Relaxed structures from a DFT study of W on Ga's site near the interface of amorphous Al2O3 on amorphous InGaZnO4

They can include metastable forms and reference structures, such as a clean host or a free molecule. Learned potentials proposed many of the starting structures, and made any amorphous part.

A periodic cell (Al52Ga19In20O158WZn20, charge +2, net moment 1 μB), relaxed in r2SCAN:
270
Lattice="11 0 0 0 11 0 0 0 25.6374" pbc="T T T"
O 7.626 9.372 0.004
O 0.226 9.825 0.15
W 8.049 3.705 0.36
Zn 3.532 0.592 0.647
In 2.816 4.04 0.555
O 5.778 7.543 0.783
Zn 6.506 10.655 0.772
In 9.376 8.957 1.025
O 6.188 3.046 1.098
In 3.632 7.72 1.08
O 1.49 7.78 1.09
O 7.697 5.321 1.174
O 4.033 5.534 1.288
In 0.259 6.159 1.297
Ga 5.846 5.839 1.473
O 9.121 3.045 1.64
O 3.31 9.867 1.57
O 0.276 0.793 1.698
O 3.038 2.246 1.657
Zn 0.262 2.699 1.685
Zn 1.429 9.75 1.787
O 0.911 4.379 2.235
O 5.54 0.245 2.258
O 9.7 7.3 2.468
Ga 5.946 1.995 2.575
O 8.809 10.308 2.607
O 4.341 7.768 3.123
Ga 10.35 0.144 3.167
O 6.318 5.751 3.257
Zn 8.373 5.971 3.282
Ga 2.965 2.008 3.494
O 0.443 9.608 3.494
In 4.281 9.897 3.523
O 1.122 6.631 3.567
O 7.387 1.81 3.652
Zn 8.959 2.821 3.723
O 4.748 2.625 3.873
Ga 1.337 4.798 4.044
Ga 10.791 7.864 3.956
O 2.887 0.327 4.164
Zn 5.016 4.678 4.244
O 9.309 4.574 4.276
Zn 2.922 7.093 4.267
O 10.18 1.438 4.431
O 1.707 2.948 4.397
In 7.614 10.855 4.435
O 6.068 9.503 4.533
O 3.196 5.164 4.616
In 6.042 7.461 4.565
Zn 1.606 10.095 5.05
O 7.986 6.932 5.143
O 3.001 8.775 5.195
Ga 5.677 2.342 5.637
O 6.275 4.085 5.615
Zn 0.171 2.688 5.692
O 10.736 7.991 5.741
O 8.977 10.122 5.822
O 0.795 4.816 5.896
O 6.689 0.919 6.063
In 8.345 4.953 6.086
O 5.037 6.732 6.233
In 2.737 4.008 6.437
O 4.069 2.264 6.572
Zn 0.34 6.447 6.799
In 8.809 8.214 6.766
O 0.982 10.659 6.798
In 3.887 8.24 7.035
In 9.934 0.418 7.137
Zn 2.754 0.818 7.119
O 9.69 2.557 7.089
O 1.471 2.46 7.222
O 4.203 10.331 7.407
Zn 5.668 5.347 7.5
O 9.481 6.224 7.471
O 1.818 7.55 7.656
O 7.021 8.758 7.809
In 6.371 10.79 7.79
O 7.435 4.451 7.898
Ga 0.91 9.163 7.917
O 3.983 4.454 8.041
O 8.347 0.36 8.525
O 10.174 8.917 8.501
O 6.005 1.876 8.638
In 8.024 2.551 8.58
Ga 4.334 2.675 8.575
In 0.222 3.078 8.81
O 3.293 1.133 9.116
Zn 8.559 5.533 9.116
O 4.212 8.267 9.143
O 10.843 1.006 9.292
Ga 3.87 10.157 9.333
O 5.934 6.07 9.364
O 1.957 9.699 9.396
Zn 2.265 7.536 9.648
O 9.452 3.829 9.681
In 6.332 8.123 9.687
Zn 1.566 0.517 9.966
O 1.663 3.928 10.015
O 5.661 10.397 9.953
Ga 9.995 7.965 10.132
O 8.326 7.112 10.255
O 4.509 3.375 10.419
Ga 4.702 5.24 10.416
O 0.477 6.952 10.425
In 9.3 0.214 10.512
Zn 5.967 1.391 10.576
O 7.89 1.775 10.707
O 3.191 6.337 10.826
Ga 2.828 3.009 11.194
O 9.751 9.378 11.341
O 2.07 1.399 11.564
In 1.203 5.354 11.638
In 9.142 3.071 11.731
O 3.454 9.322 11.769
Zn 7.496 6.389 12.002
Ga 4.25 7.473 11.994
O 5.961 8.406 12
O 5.412 5.885 12.086
O 5.146 1.215 12.279
O 10.981 3.668 12.296
Zn 5.102 10.296 12.284
O 10.054 1.026 12.469
O 8.103 4.672 12.469
O 2.78 4.166 12.599
Ga 0.862 1.272 12.904
Ga 9.829 8.946 13.154
Ga 2.316 9.12 13.237
O 8.352 7.76 13.308
Zn 4.324 4.833 13.45
O 0.574 8.297 13.415
O 3.231 7.367 13.499
Ga 5.952 2.017 13.67
O 7.816 2.209 13.747
O 0.559 5.644 13.664
Ga 6.73 8.46 13.809
O 1.54 10.775 13.751
O 5.87 3.815 14.041
O 6.31 10.219 14.039
Al 0.065 4.01 14.087
Al 7.723 4.09 14.085
O 0.767 2.366 14.342
O 9.547 10.007 14.627
Al 0.669 7.028 14.663
In 9.331 1.111 14.762
O 9.42 3.826 14.846
O 7.454 5.603 15.062
O 3.134 9.286 15.052
O 5.722 7.629 15.22
O 4.115 5.719 15.322
Al 3.641 7.549 15.3
O 5.34 1.46 15.364
Al 1.949 10.513 15.469
Al 6.211 10.949 15.642
O 3.064 3.401 15.745
O 10.253 7.318 15.659
Al 5.807 5.742 15.815
O 1.989 6.801 15.771
Al 1.402 2.515 16.041
O 0.686 4.258 15.989
Al 2.464 5.056 16.048
Al 8.679 6.554 15.973
O 7.842 0.359 16.204
Al 9.857 9.058 16.167
O 2.265 1.008 16.257
Al 4.614 2.801 16.339
O 8.171 8.283 16.298
O 0.555 9.735 16.276
O 10.524 1.888 16.524
Al 9.814 3.602 16.641
O 5.731 4.149 16.758
O 5.557 9.782 16.775
Al 6.515 8.241 16.901
O 8.075 2.882 17.221
O 8.966 5.215 17.157
O 3.972 7.7 17.277
O 6.641 6.415 17.368
Al 7.281 4.414 17.559
Al 7.891 1.219 17.736
O 2.533 5.193 17.834
Al 4.223 9.343 17.826
O 2.81 10.256 17.757
O 4.314 2.002 17.873
O 1.561 2.595 18.027
Al 1.089 9.669 17.959
Al 2.684 1.109 18.089
Al 2.716 6.886 18.264
O 10.135 9.154 18.292
O 10.361 3.573 18.444
O 1.389 8.025 18.448
O 6.485 0.587 18.625
Al 10.876 1.808 18.557
Al 1.173 4.304 18.647
O 9.293 0.866 18.738
O 6.742 8.537 18.685
O 0.841 0.215 18.788
O 0.185 5.821 18.841
Al 9.498 5.122 19.072
Al 7.229 6.839 19.104
Al 10.72 7.53 19.081
O 7.521 4.808 19.279
O 8.981 6.909 19.256
Al 5.127 1.577 19.405
Al 9.487 10.311 19.532
O 4.576 9.394 19.63
Al 6.394 10.017 19.744
O 3.386 0.983 19.857
O 3.427 6.733 19.901
O 5.957 6.424 20.306
O 0.387 1.909 20.393
O 6.002 2.891 20.384
O 1.796 4.22 20.405
O 8.019 10.143 20.439
Al 0.946 0.206 20.654
Al 6.265 4.686 20.698
Al 4.833 7.787 20.674
O 9.898 4.761 20.779
O 0.141 7.678 20.811
O 2.113 9.804 20.807
O 5.63 0.415 20.877
Al 3.761 10.567 20.884
Al 2.921 5.463 21.035
O 10.442 10.317 20.981
Al 1.07 3.003 21.523
Al 10.986 6.045 21.509
O 6.19 8.795 21.451
Al 6.627 1.777 21.69
O 4.367 4.635 21.733
Al 1.706 8.209 21.684
O 1.712 6.272 22.049
O 3.606 8.15 21.974
Al 7.645 9.545 22.05
O 7.341 4.881 22.152
O 8.296 2.389 22.294
Al 9.102 4.19 22.254
O 0.965 0.421 22.476
O 2.519 2.532 22.55
O 10.896 3.559 22.75
O 3.824 10.981 22.701
Al 10.617 10.137 22.765
Al 4.073 3.313 22.877
O 9.878 5.971 22.89
O 9.075 8.952 22.913
O 7.157 0.115 22.976
O 5.514 2.214 23.027
O 0.777 8.79 23.209
Al 2.395 0.864 23.284
Al 6.659 5.665 23.599
Al 4.19 8.044 23.596
Al 5.376 10.979 23.595
Al 8.48 1.226 23.663
O 5.308 6.733 23.816
Al 9.367 7.376 23.752
O 9.94 0.336 24.056
O 5.413 9.27 24.142
O 7.733 6.957 24.25
Al 0.065 3.878 24.457
O 4.053 3.363 24.655
O 6.583 4.279 24.681
O 2.874 8.101 24.717
O 9.293 4.189 24.759
Al 5.718 2.61 24.915
Al 6.533 8.089 24.938
O 2.079 0.565 24.954
O 7.665 1.997 25.034
Al 1.078 8.37 24.96
O 5.253 0.804 25.184
O 10.362 7.488 25.233
O 1.146 5.004 25.263
Al 0.316 0.632 25.413
O 0.247 2.423 25.366

A periodic cell (Al52Ga19In20O158WZn20, charge +3), relaxed in r2SCAN:
270
Lattice="11 0 0 0 11 0 0 0 25.6374" pbc="T T T"
O 7.623 9.43 0.112
O 0.236 9.842 0.183
W 8.176 3.692 0.421
In 2.695 4 0.484
Zn 3.515 0.538 0.689
O 5.738 7.431 0.712
Zn 6.499 10.696 0.846
O 6.301 3.061 1.124
Ga 5.731 5.62 1.102
In 3.577 7.636 1.1
O 1.416 7.722 1.101
In 9.411 9.012 1.068
O 8.765 5.211 1.226
In 0.065 6.136 1.222
O 3.902 5.473 1.265
O 3.035 2.246 1.626
O 9.079 2.66 1.576
O 3.317 9.796 1.597
O 0.323 0.807 1.721
Zn 0.275 2.7 1.733
Zn 1.437 9.684 1.804
O 0.829 4.426 2.212
O 5.462 0.298 2.252
O 9.728 7.405 2.513
Ga 5.968 2.011 2.597
O 8.833 10.359 2.623
O 6.41 5.589 2.864
O 4.348 7.699 3.114
Ga 10.39 0.162 3.181
Zn 8.439 5.916 3.184
Ga 2.965 2.013 3.462
O 0.475 9.631 3.517
In 4.288 9.86 3.536
O 1.158 6.65 3.628
O 7.372 1.8 3.702
Zn 8.97 2.777 3.699
O 4.737 2.643 3.838
Zn 5.066 4.677 4.037
Ga 1.348 4.812 4.003
Ga 10.834 7.883 3.969
O 2.922 0.337 4.147
O 1.666 2.946 4.314
O 9.346 4.519 4.251
Zn 2.952 7.062 4.321
In 6.069 7.358 4.368
O 6.139 9.419 4.382
O 10.182 1.421 4.465
In 7.623 10.836 4.451
O 3.246 5.119 4.558
O 7.976 6.868 5.017
Zn 1.652 10.13 5.054
O 3.04 8.793 5.166
O 6.296 4.112 5.477
Ga 5.694 2.368 5.601
Zn 0.181 2.717 5.681
O 10.715 7.996 5.748
O 8.972 10.117 5.835
O 0.837 4.821 5.875
O 6.633 0.89 6.036
In 8.329 4.931 6.022
O 5.084 6.752 6.134
In 2.773 4.015 6.397
O 4.093 2.282 6.546
In 8.789 8.197 6.742
Zn 0.336 6.444 6.774
O 0.992 10.658 6.787
In 3.959 8.251 6.997
In 9.956 0.412 7.138
Zn 2.771 0.838 7.122
O 9.707 2.552 7.083
O 1.491 2.473 7.193
O 9.448 6.21 7.408
O 4.207 10.339 7.383
Zn 5.667 5.39 7.457
O 1.846 7.549 7.606
O 7.414 4.433 7.827
O 7.014 8.749 7.785
In 6.38 10.798 7.794
Ga 0.925 9.15 7.894
O 4.005 4.472 8.001
O 8.359 0.364 8.509
O 10.187 8.9 8.472
O 6.017 1.884 8.63
In 8.034 2.557 8.574
Ga 4.353 2.695 8.563
In 0.231 3.077 8.797
O 3.308 1.142 9.099
Zn 8.52 5.534 9.071
O 4.23 8.261 9.103
O 10.864 0.999 9.261
O 5.957 6.073 9.332
Ga 3.877 10.149 9.313
O 1.97 9.697 9.37
Zn 2.282 7.509 9.601
O 9.447 3.843 9.654
In 6.344 8.132 9.69
O 5.676 10.392 9.909
Zn 1.585 0.511 9.965
O 1.66 3.938 9.997
Ga 10.007 7.964 10.116
O 8.335 7.112 10.226
O 4.508 3.395 10.393
Ga 4.726 5.256 10.409
O 0.488 6.944 10.387
In 9.321 0.226 10.504
Zn 5.981 1.374 10.569
O 7.9 1.781 10.685
O 3.21 6.349 10.805
Ga 2.831 3.025 11.18
O 9.754 9.379 11.317
O 2.07 1.416 11.554
In 1.196 5.36 11.636
In 9.139 3.076 11.73
O 3.45 9.34 11.759
Zn 7.516 6.403 12.004
Ga 4.252 7.487 11.985
O 5.956 8.428 11.987
O 5.427 5.901 12.072
O 5.159 1.222 12.268
O 10.982 3.666 12.295
Zn 5.073 10.308 12.337
O 10.06 1.029 12.426
O 8.112 4.683 12.468
O 2.785 4.185 12.581
Ga 0.858 1.284 12.896
Ga 9.823 8.967 13.142
Ga 2.306 9.126 13.232
O 8.341 7.786 13.287
Zn 4.323 4.851 13.45
O 0.561 8.303 13.404
O 3.233 7.376 13.486
Ga 5.955 2.027 13.671
O 7.824 2.217 13.735
O 0.536 5.651 13.65
O 1.53 10.783 13.744
Ga 6.72 8.465 13.816
O 5.871 3.827 14.026
O 6.287 10.223 14.05
Al 0.046 4.019 14.096
Al 7.72 4.108 14.087
O 0.721 2.356 14.35
O 9.533 10.024 14.618
Al 0.647 7.033 14.655
In 9.326 1.131 14.784
O 9.402 3.838 14.862
O 3.117 9.291 15.044
O 7.445 5.621 15.066
O 5.712 7.637 15.226
O 4.105 5.725 15.322
Al 3.628 7.555 15.298
O 5.331 1.472 15.36
Al 1.929 10.516 15.47
O 3.046 3.408 15.748
O 10.231 7.321 15.652
Al 6.196 10.959 15.655
Al 5.797 5.747 15.825
O 1.974 6.807 15.752
Al 1.382 2.523 16.05
O 0.671 4.269 15.979
Al 8.662 6.557 16.001
Al 2.445 5.064 16.052
O 7.829 0.374 16.213
Al 9.84 9.062 16.156
O 2.24 1.01 16.259
Al 4.595 2.805 16.346
O 8.157 8.293 16.312
O 0.535 9.733 16.28
O 10.504 1.905 16.543
Al 9.789 3.616 16.664
O 5.717 4.152 16.761
O 5.544 9.789 16.787
Al 6.501 8.246 16.918
O 8.947 5.224 17.188
O 8.057 2.895 17.25
O 3.952 7.707 17.279
O 6.623 6.417 17.384
Al 7.252 4.42 17.597
Al 7.877 1.227 17.753
O 2.495 5.212 17.838
Al 4.209 9.347 17.838
O 2.79 10.253 17.762
O 4.293 1.998 17.877
O 1.546 2.605 18.029
Al 1.065 9.665 17.967
Al 2.66 1.107 18.094
Al 2.709 6.896 18.283
O 10.132 9.161 18.322
O 10.35 3.588 18.468
O 1.369 8.02 18.473
O 6.468 0.593 18.637
Al 10.864 1.818 18.566
Al 1.16 4.307 18.676
O 6.712 8.534 18.705
O 0.831 0.221 18.79
O 9.282 0.878 18.752
O 0.172 5.818 18.951
Al 9.468 5.123 19.12
Al 7.207 6.837 19.134
Al 10.698 7.539 19.124
O 7.483 4.823 19.319
O 8.96 6.917 19.274
Al 5.106 1.589 19.413
Al 9.483 10.326 19.549
O 4.56 9.404 19.647
Al 6.379 10.028 19.751
O 3.366 0.986 19.872
O 3.441 6.738 19.91
O 0.404 1.92 20.395
O 5.978 2.904 20.392
O 1.819 4.203 20.412
O 5.973 6.446 20.386
O 8.008 10.136 20.441
Al 0.945 0.22 20.656
Al 4.822 7.799 20.711
Al 6.216 4.695 20.773
O 9.805 4.778 20.841
O 2.091 9.811 20.825
O 5.623 0.432 20.893
O 0.091 7.7 20.863
Al 3.745 10.563 20.89
Al 2.914 5.47 21.035
O 10.431 10.361 21.003
Al 1.12 2.986 21.53
Al 10.944 6.04 21.532
O 6.162 8.83 21.489
Al 6.605 1.794 21.682
O 4.362 4.624 21.703
Al 1.678 8.217 21.703
O 1.69 6.275 22.039
O 3.576 8.17 21.997
Al 7.642 9.55 22.051
O 8.297 2.334 22.24
Al 9.075 4.13 22.325
O 7.272 4.799 22.309
O 0.974 0.457 22.492
O 2.554 2.553 22.618
O 10.93 3.554 22.715
O 3.837 10.982 22.709
Al 10.621 10.182 22.782
Al 4.109 3.355 22.907
O 9.089 9.017 22.923
O 7.136 0.077 23.021
O 9.875 5.982 22.962
O 5.556 2.291 23.058
O 0.763 8.815 23.24
Al 2.416 0.865 23.3
Al 4.153 7.956 23.616
Al 5.372 10.874 23.598
Al 8.45 1.232 23.651
Al 6.646 5.755 23.662
O 5.147 6.559 23.719
Al 9.356 7.436 23.732
O 9.937 0.394 24.103
O 7.67 7.124 24.169
O 5.379 9.192 24.174
Al 0.056 3.852 24.412
O 9.229 3.946 24.564
O 4.164 3.424 24.706
O 2.846 8.068 24.751
O 7.548 2.086 24.919
O 2.103 0.533 24.967
Al 5.721 2.479 24.95
Al 6.566 8.194 25.033
Al 1.058 8.366 24.979
O 5.231 0.733 25.185
O 6.652 4.793 25.21
O 1.057 5.04 25.224
O 10.289 7.546 25.252
Al 0.349 0.654 25.438
O 0.381 2.461 25.392

A periodic cell (Al52Ga19In20O158WZn20, charge +3), relaxed in r2SCAN:
270
Lattice="11 0 0 0 11 0 0 0 25.6374" pbc="T T T"
O 10.46 2.521 0.016
O 7.576 9.292 0.14
W 8.887 3.383 0.199
O 0.307 9.904 0.256
In 2.72 4.021 0.479
Zn 3.421 0.64 0.666
O 5.866 7.155 0.732
O 9.275 5.023 0.85
Zn 6.434 10.594 0.841
Ga 5.812 5.252 1.105
In 3.723 7.539 1.051
O 1.516 7.715 1.111
In 9.379 8.973 1.097
O 5.701 3.121 1.2
In 0.152 6.119 1.223
O 3.946 5.418 1.317
O 3.39 9.875 1.549
O 2.808 2.228 1.711
O 0.17 0.878 1.777
O 8.481 2.652 1.765
Zn 1.523 9.618 1.844
Zn 0.733 2.588 2.228
O 1.018 4.453 2.179
O 5.742 0.223 2.451
O 9.722 7.321 2.52
Ga 6.029 2.045 2.584
O 8.79 10.319 2.64
O 6.514 5.479 2.883
O 4.38 7.697 3.078
Ga 10.329 0.106 3.241
Zn 8.468 5.866 3.201
O 0.469 9.606 3.496
In 4.317 9.843 3.532
Ga 3.04 1.989 3.568
O 1.184 6.659 3.634
Zn 8.919 2.746 3.722
O 4.74 2.622 3.875
O 7.231 1.917 3.956
Zn 5.109 4.627 4.035
Ga 1.417 4.831 3.996
Ga 10.827 7.851 3.965
O 2.934 0.299 4.179
O 1.537 2.874 4.168
O 9.401 4.487 4.254
Zn 3 7.036 4.292
In 6.083 7.291 4.353
In 7.49 10.818 4.411
O 10.145 1.39 4.513
O 6.078 9.337 4.529
O 3.273 5.062 4.56
O 7.985 6.83 5.039
O 3.044 8.759 5.139
Zn 1.65 10.074 5.058
Ga 5.767 2.341 5.579
O 6.276 4.136 5.556
Zn 0.177 2.782 5.677
O 10.712 7.986 5.738
O 8.939 10.082 5.729
O 0.897 4.82 5.858
In 8.362 4.895 6.034
O 6.591 0.811 6.087
O 5.05 6.713 6.112
O 4.124 2.309 6.548
In 2.824 4.06 6.466
In 8.78 8.187 6.715
Zn 0.349 6.443 6.769
O 0.964 10.657 6.756
In 9.916 0.435 6.973
O 9.708 2.584 7.05
In 3.969 8.242 6.978
Zn 2.789 0.844 7.104
O 1.516 2.487 7.15
Zn 5.698 5.352 7.423
O 9.477 6.184 7.402
O 4.172 10.321 7.391
O 1.841 7.559 7.588
O 7.447 4.408 7.847
O 7.024 8.722 7.798
In 6.37 10.759 7.826
Ga 0.906 9.164 7.886
O 4.031 4.474 8.079
O 8.389 0.355 8.432
O 10.172 8.861 8.442
O 6.024 1.858 8.645
In 8.041 2.529 8.57
Ga 4.368 2.663 8.574
In 0.246 3.038 8.778
O 3.3 1.13 9.095
Zn 8.562 5.493 9.071
O 4.223 8.237 9.097
O 10.893 0.977 9.202
O 5.952 6.053 9.301
Ga 3.855 10.119 9.32
O 1.946 9.679 9.37
Zn 2.263 7.485 9.576
O 9.476 3.8 9.66
In 6.34 8.092 9.686
O 5.662 10.368 9.912
Zn 1.584 0.503 9.969
O 1.676 3.884 9.994
Ga 9.998 7.91 10.067
O 8.331 7.059 10.219
Ga 4.702 5.231 10.348
O 0.473 6.882 10.343
In 9.345 0.188 10.408
O 4.517 3.362 10.415
Zn 5.984 1.358 10.579
O 7.904 1.732 10.651
O 3.189 6.317 10.782
Ga 2.846 2.983 11.198
O 9.728 9.339 11.239
O 2.094 1.371 11.576
In 1.178 5.3 11.599
In 9.141 3.01 11.72
O 3.428 9.339 11.733
Ga 4.231 7.467 11.949
O 5.416 5.882 12.029
Zn 7.508 6.353 11.987
O 5.926 8.418 11.977
O 10.058 0.975 12.318
O 5.154 1.199 12.274
O 0.005 3.563 12.297
Zn 5.06 10.29 12.318
O 8.134 4.642 12.459
O 2.766 4.154 12.597
Ga 0.819 1.259 12.865
Ga 9.791 8.958 13.049
Ga 2.284 9.132 13.211
O 8.313 7.773 13.252
O 0.532 8.294 13.338
Zn 4.335 4.833 13.409
O 3.225 7.381 13.455
O 0.446 5.614 13.575
Ga 5.955 1.995 13.676
O 7.827 2.182 13.728
Ga 6.692 8.446 13.794
O 1.474 10.759 13.754
O 5.869 3.8 14.005
Al 0.005 3.976 14.083
Al 7.707 4.084 14.074
O 6.272 10.204 14.06
O 0.564 2.244 14.383
O 9.494 10.038 14.514
Al 0.608 7.001 14.559
In 9.346 1.152 14.81
O 9.367 3.815 14.874
O 3.051 9.268 15.044
O 7.417 5.598 15.058
O 5.702 7.625 15.225
O 4.081 5.705 15.298
Al 3.587 7.538 15.268
O 5.336 1.46 15.375
O 10.189 7.302 15.549
Al 1.85 10.472 15.491
O 3.012 3.377 15.747
O 1.929 6.778 15.655
Al 6.203 10.945 15.663
Al 5.769 5.737 15.818
O 0.649 4.245 15.906
Al 2.401 5.048 15.994
Al 8.645 6.532 15.981
Al 9.788 9.039 15.98
Al 1.338 2.495 16.059
O 7.84 0.357 16.239
O 2.176 0.971 16.268
O 8.155 8.283 16.305
O 0.417 9.728 16.318
Al 4.562 2.776 16.357
O 10.475 1.926 16.614
Al 9.762 3.632 16.682
O 5.685 4.138 16.767
O 5.529 9.782 16.798
Al 6.494 8.241 16.917
O 8.944 5.229 17.184
O 3.906 7.707 17.225
O 8.046 2.893 17.263
O 6.613 6.407 17.382
Al 7.238 4.42 17.585
Al 7.867 1.226 17.781
O 2.358 5.264 17.772
Al 4.162 9.345 17.813
O 2.695 10.18 17.758
O 4.234 1.933 17.868
O 1.525 2.606 18.013
Al 0.944 9.623 18.026
Al 2.584 1.048 18.104
Al 2.69 6.909 18.253
O 10.361 3.651 18.502
O 1.273 7.925 18.45
O 10.149 9.174 18.546
Al 10.853 1.842 18.581
O 6.452 0.594 18.671
Al 1.207 4.283 18.727
O 6.75 8.527 18.705
O 0.82 0.247 18.806
O 9.266 0.927 18.812
Al 7.216 6.823 19.125
O 7.449 4.774 19.32
Al 9.418 5.058 19.288
O 8.976 6.847 19.274
Al 10.667 7.546 19.286
Al 5.031 1.545 19.411
O 0.222 5.72 19.473
O 4.559 9.399 19.612
Al 9.463 10.387 19.641
O 3.537 6.76 19.811
Al 6.372 10.009 19.759
O 3.31 0.926 19.889
O 2.196 4.128 20.238
O 0.475 1.999 20.412
O 5.876 2.861 20.403
O 5.991 6.44 20.369
O 7.975 10.2 20.501
Al 0.966 0.267 20.684
Al 4.854 7.814 20.663
Al 6.115 4.681 20.752
O 2.06 9.805 20.844
O 5.529 0.373 20.919
O 9.551 4.762 21.047
Al 3.035 5.509 20.955
O 0.043 7.734 20.989
Al 3.732 10.509 20.959
O 10.419 10.478 21.07
Al 1.447 3.023 21.401
Al 0.106 5.888 21.442
O 6.188 8.799 21.46
Al 6.475 1.717 21.683
O 4.428 4.687 21.73
Al 1.657 8.23 21.734
O 1.859 6.386 21.895
O 3.656 8.252 21.97
O 8.196 2.13 22.149
Al 7.622 9.537 22.087
Al 8.688 3.867 22.237
O 7.1 4.695 22.294
O 0.623 4.148 22.395
O 0.997 0.499 22.52
O 2.751 2.465 22.498
Al 10.657 10.224 22.814
O 3.801 10.945 22.849
Al 4.187 3.375 22.904
O 9.099 9.062 22.943
O 7.064 0.001 23.101
O 5.596 2.286 23.126
O 10.398 6.244 23.106
O 0.816 8.894 23.302
Al 2.406 0.935 23.353
Al 8.384 1.125 23.645
Al 4.208 7.982 23.594
Al 6.724 5.639 23.743
Al 5.335 10.882 23.749
O 5.333 6.669 23.799
Al 9.461 7.527 23.758
O 9.335 3.974 23.901
Al 10.99 4.76 23.856
O 9.916 0.383 24.127
O 7.813 7.006 24.149
O 5.391 9.183 24.283
O 4.144 3.516 24.665
O 2.895 8.033 24.738
O 1.896 0.989 25.032
O 7.648 2.079 24.956
Al 6.558 7.995 25.003
Al 1.11 8.411 25.023
Al 5.791 2.68 25.059
O 6.777 4.512 25.154
O 1.056 4.981 25.211
O 5.225 0.805 25.292
O 10.339 7.642 25.316
Al 0.168 0.711 25.546
